Computed values

Q: What does PBEsol give for the band of the symmetric Sn-F stretch of F bonded to two Sn (6 modes per cell) on fluorinated rutile SnO2(110), with 4.7 terminal F and 4.7 bridging F per nm² (1.3 nm² cell)?
A: The ⟨d⟩ of the stretching bonds is 2.095 angstrom.

Task: estimate the r2SCAN+rVV10 result for P21/c HfO$_2$ with 9.38% of the cations replaced by Y and 9.38% by V (relaxed lattice parameters and positions (zero stress), one Hf$_{26}$Y$_3$V$_3$O$_{64}$ SQS, no configurational averaging).
Answer: mean Bader charge on Y atoms 2.23 e, mean Bader charge on Hf atoms 2.72 e, mean Bader charge on V atoms 2.37 e and mean Bader charge on O atoms -1.32 e

Q: What does r2SCAN give for a Ga atom (bonded to 4 O; 3.53 Å from the defect) at interstitial H (charge +1; as a hydroxyl; nearest metals Ga at 2.5 Å, In at 2.7 Å, In at 3.0 Å, Zn at 3.0 Å and Ga at 3.1 Å) in a-In–Ga–Zn–O with cation ratio In:Ga:Zn = 1:2:1 (remark: not checked against measurements; a learned potential made the glass; without the cell's charged background, about 0.2 eV higher per unit of positive charge; with the core hole its sign may differ)?
A: The initial-state contribution to the Ga 1s binding energy shift from the average over Ga atoms in the defect-free film is -0.19 eV and the initial-state Ga 1s core-level binding energy shift relative to the same atom in the defect-free structure is 0.10 eV.

Task: estimate the r2SCAN ΔSCF on r2SCAN+rVV10 geometries result for an O atom (in C5H7O2; bonded to C, and to 3 La of the surface) of reacted acetylacetone (enol) (split into C5H7O2 (on La) and H (on O)) on pristine hexagonal La$_2$O$_3$(0001) (coverage = 0.83/nm2) (remark: its lab check passed, but had no case like this; other products may be lower; a little less sure, as it converged slowly).
Answer: BE(O 1s) relative to E$_{vac}$ of the surface prior to adsorption (single-line experimental calibration) 536.15 eV